DFT results

r2SCAN meta-GGA gives hexagonal NaHgSb (P63mc) a volume of 26 Å^3/atom.